indium monobismuthide (InBi) [No. 129]
functional: TM
remark: doubtful: it relaxed to a cell whose proportions differ from the given one's by over 8%
density of states within about 0.2 eV of the Fermi energy: 0.292 states/eV per atom
average vF: 6.708 10⁵ m/s

In2Ga4P3As3 [P3m1]
functional: DFT-PBEsol
remark: without LO-TO splitting
highest phonon wavenumber at q = 0 (without LO–TO splitting): 364 1/cm

InGa5Te3Se3 [Cm], +2% uniaxial strain along [010]
functional: r2SCAN+D3(BJ)
unit cell dimension a: 16.98 Å
unit-cell parameter b: 4.046 Å
lattice parameter c: 10.36 Å
density: 5.211 g/cm³
mean nearest-neighbor separation: 2.512 Å
minimum first-shell distance around In: 2.606 Å

VPd [No. 123]
functional: MACE-MPA-0 (machine-learned potential)
lowest zone-center optical phonon frequency (negative if imaginary): 127.1 1/cm

AlBN2 [Cm], +0.75% biaxial strain in the (001) plane
functional: r2SCAN+rVV10
unit cell dimension a: 5.676 Å
unit-cell parameter b: 2.731 Å
lattice parameter c: 4.804 Å
density: 3.021 g/cm³
mean nearest-neighbor separation: 1.588 Å
minimum first-shell distance around N: 1.496 Å

Cs6OS2 [No. 164]
functional: MACE-MPA-0 (machine-learned potential)
formation energy per atom: -1.0 eV/atom

ordered GaAs0.5Sb0.5 [No. 156], uniaxially strained by -1.2% along [11-20]
functional: MS1
V/N: 26 Å3/atom

lithium indium sulfide (LiInS2) [No. 164]
functional: SevenNet-0 (machine-learned potential)
elastic modulus C44: 7.08 GPa
Poisson's ratio from the Hill-averaged bulk and shear moduli: 0.333
polycrystalline longitudinal elastic wave velocity vl: 3.911 km/s
aggregate shear-wave velocity VS: 1.957 km/s
θD^el: 243.3 K

HfCoZn [No. 63]
functional: DFT-HSE06
bulk modulus B0: 156 GPa

PbCd3S4 [No. 8], at the lattice parameters of PbCd3Se4
functional: DFT-HSE06
lowest zone-center optical phonon frequency (negative if imaginary): 34.42 1/cm

Lu3SeS2 [No. 164]
functional: GAM
formation energy per atom: -1.1 eV/atom

MgHgZnTe3 [No. 25]
functional: DFT-r2SCAN
remark: without LO-TO splitting
highest phonon wavenumber at q = 0 (without LO–TO splitting): 291 1/cm

FeCd2Ag [No. 123]
functional: DFT-PBEsol
bulk modulus B0: 106 GPa

Hf3TaCN3 [No. 123]
functional: MACE-MPA-0 (machine-learned potential)
elastic modulus C44: 129.5 GPa
Poisson's ratio from the Hill-averaged bulk and shear moduli: 0.288
polycrystalline longitudinal elastic wave velocity vl: 6.082 km/s
aggregate shear-wave velocity VS: 3.318 km/s
θD^el: 487.3 K

bismuth indate (BiInO3) [No. 161]
functional: DFT-PBEsol
remark: without LO-TO splitting
highest phonon wavenumber at q = 0 (without LO–TO splitting): 587 1/cm

Ti4Ir [No. 87]
functional: SOGGA
formation energy per atom: -0.4 eV/atom

Ca2AlIn3O8 [Pm]
functional: DFT-r2SCAN
mean Al–neighbor distance (6 nearest neighbors): 1.973 Å
mean In–neighbor distance (6 nearest neighbors): 2.164 Å

Ti2WC2Si [No. 186]
functional: DFT-PBEsol
remark: without LO-TO splitting
highest phonon wavenumber at q = 0 (without LO–TO splitting): 688 1/cm

Sr2BiSbO6 [R-3]
functional: DFT-r2SCAN
unit cell dimension a: 6.005 Å
lattice parameter c: 14.22 Å
density: 6.755 g/cm³
mean nearest-neighbor separation: 2.131 Å
minimum first-shell distance around Bi: 2.329 Å
maximum first-shell Bi–neighbour separation r_max: 2.329 Å

Mg4Zn2GeO8 [No. 139]
functional: DFT (LDA)
remark: doubtful: it includes the strain energy of another functional's geometry
ΔH_mix relative to Mg6GeO8 (Fm-3m) and Zn6GeO8 (Fm-3m): -5.497 meV atom⁻¹

Cu2NiPbO4 [No. 10]
functional: DFT-HSE06
remark: not the ground state
largest local magnetic moment (spin contribution): 1.743 μ_B

Si4C3Ge [No. 215], at 1.5 gigapascals
functional: MS1
V/N: 13 Å3/atom

Mg6TiO8 [No. 225], uniaxially strained by +1.5% along [001]
functional: DFT-PBEsol
remark: without LO-TO splitting
highest phonon wavenumber at q = 0 (without LO–TO splitting): 648 1/cm

Cs2KIn2I5 [No. 12]
functional: DFT-r2SCAN
hole effective mass (harmonic mean over directions): 2.041 m_e
shear modulus (VRH average): 4.64 GPa
Young's modulus E in the Hill approximation: 12.18 GPa
ω_max(Γ) of the simulation cell: 106.0 1/cm
ΔH_mix relative to Cs3In2I5 (C2/m) and K3In2I5 (C2/m): 1.508 meV atom⁻¹
Poisson's ratio from the Hill-averaged bulk and shear moduli: 0.314

Al6NP5 [No. 25]
functional: B3PW91
computed bandgap: 1.6 eV

CoNiAg4 [No. 123]
functional: DFT (LDA)
density of states within about 0.2 eV of the Fermi energy: 0.974 states/eV per atom
spin polarization ratio near the Fermi energy: -49.18 %
largest local magnetic moment (spin contribution): 1.710 μ_B

YSi2 [P6/mmm], +0.8% uniaxial strain along [0001]
functional: DFT-PBEsol
lowest zone-center optical phonon frequency (negative if imaginary): 132.9 1/cm

Ca3LaFe4C4 [No. 107], -1% isotropic strain within the (100) plane
functional: DFT-r2SCAN
remark: without LO-TO splitting
highest phonon wavenumber at q = 0 (without LO–TO splitting): 640 1/cm

Na2Mg2AsSb [P4mm]
functional: optPBE-vdW
lowest zone-center optical phonon frequency (negative if imaginary): 59.19 1/cm

GaAl5P6 [P-4m2], at 2 GPa
functional: M08-SO
computed bandgap: 4.0 eV

Cd2SnSiAs4 [No. 121]
functional: SG4
density of states within about 0.2 eV of the Fermi energy: 0.106 states/eV per atom

ordered Ge0.625Si0.375 [No. 6], under biaxial strain of +3.6% in the (001) plane, other dimensions fixed
functional: DFT-r2SCAN
mean nearest-neighbor separation: 2.439 Å
minimum first-shell distance around Si: 2.416 Å
maximum first-shell Si–neighbour separation r_max: 2.499 Å